Computed values

H2S adsorbed on amorphous SiO2 with 2.1 OSiMe3 and 2.1 OH per nm², coverage 0.69 per nm², intact; r2SCAN+rVV10 (remark: not checked against measurements; one small patch, and a learned potential made the glass; the surface is metastable, as it has a lower form); adsorption energy, negative when adsorption is favourable -0.34 eV
BH3 adsorbed on Si(111), with one H on each top Si atom, coverage 0.87 per nm², intact; HSE06-D3//r2SCAN+rVV10 (remark: not checked against measurements; counts from the monomer, though the vapour can be largely dimers); adsorption energy, negative when adsorption is favourable -0.89 eV
SiF4 on a-Si3N4 with 4.3 NH2 and 4.3 NH per nm², intact molecule, surface coverage 0.86 nm^-2; RPBE-D3//r2SCAN+rVV10 (remark: not checked against measurements; one small patch, and a learned potential made the glass; the surface is metastable, as it has a lower form; at best metastable, as a reacted form is lower in r2SCAN+rVV10); adsorption energy, negative when adsorption is favourable -0.77 eV
CF3 adsorbed on bare α-Al2O3(0001), coverage 0.73 per nm², intact; HSE06-D3//r2SCAN+rVV10 (remark: not checked against measurements); adsorption energy, negative when adsorption is favourable -0.34 eV
RuO4 adsorbed on chlorinated monoclinic HfO2(-111), with 2.3 terminal Cl and 6.9 bridging Cl per nm², coverage 0.76 per nm², intact; rev-vdW-DF2//r2SCAN+rVV10 (remark: not checked against measurements); adsorption energy, negative when adsorption is favourable -0.28 eV
MoOCl4 adsorbed on Mo(110) precovered with 5.3 Cl per nm², 1.12 nm² cell; r2SCAN+rVV10//rev-vdW-DF2 (remark: the same calculation in rev-vdW-DF2 missed its lab check on clean surfaces; the layer rearranges into a higher form than its reference, and a lower one may exist; it may split as it lands); surface binding energy of the adsorbate, Eb (negative if bound) -5.10 eV
AsH3 on mono-Cl-terminated Ge(100)-(2×1), both dimer atoms carrying one Cl each, intact molecule, surface coverage 0.78 nm^-2; RPBE-D3//r2SCAN+rVV10 (remark: not checked against measurements); adsorption energy, negative when adsorption is favourable -0.15 eV
HI adsorbed on Si-terminated tetragonal MoSi2(112); RPBE//rev-vdW-DF2 (remark: the same calculation in rev-vdW-DF2 missed its lab check; some starts fell apart, so it may be short-lived); surface binding energy of the adsorbate, Eb (negative if bound) 0.06 eV
H2 adsorbed on I-precovered Ru(0001) with 5.9 I atoms per nm², periodic surface cell of 1.02 square nanometres; RPBE//rev-vdW-DF2 (remark: the same calculation in rev-vdW-DF2 missed its lab check on clean surfaces); surface binding energy of the adsorbate, Eb (negative if bound) -0.19 eV
HCl adsorbed on Co(0001) precovered with 1 ML H in fcc hollows, intact molecule, surface coverage 1.19 nm^-2; rev-vdW-DF2 (remark: not checked against measurements); adsorption energy, negative when adsorption is favourable -0.15 eV
W(CO)6 adsorbed on hydroxylated monoclinic ZrO2(-111), with 4.5 bridging OH per nm², coverage 0.75 per nm², intact; ωB97M-V//r2SCAN+rVV10 (remark: not checked against measurements); adsorption energy, negative when adsorption is favourable -0.77 eV
butanal adsorbed on bare TiN(100), intact molecule, surface coverage 0.86 nm^-2; rev-vdW-DF2 (remark: the same calculation in r2SCAN+rVV10 missed its lab check); adsorption energy, negative when adsorption is favourable -1.20 eV
AsH3/amorphous InGaZnO4 adsorption system with a bare substrate, intact molecule, surface coverage 0.86 nm^-2; r2SCAN+rVV10 (remark: not checked against measurements; one small patch, and a learned potential made the glass); adsorption energy, negative when adsorption is favourable -1.00 eV
O2 over chlorinated rutile TiO2(110) bearing Cl at 2.6 nm⁻² in terminal and 2.6 nm⁻² in bridging sites, intact molecule, surface coverage 0.87 nm^-2; rev-vdW-DF2//r2SCAN+rVV10 (remark: not checked against measurements; depends on the slab's thickness); adsorption energy, negative when adsorption is favourable -0.16 eV
SiCl3I(ads) on CoSi(100) with Co/Si termination; rev-vdW-DF2 (remark: this method missed its lab check); surface binding energy of the adsorbate, Eb (negative if bound) -1.03 eV; formation energy ΔEf with respect to gaseous HCl, SiH4, HI and H2 -4.03 eV